Q: What does r2SCAN meta-GGA give for a neutral Fᵢ center in orthorhombic perovskite ScVO₃ (40 atoms per supercell)?
A: The maximum host-atom displacement is 0.609 Å.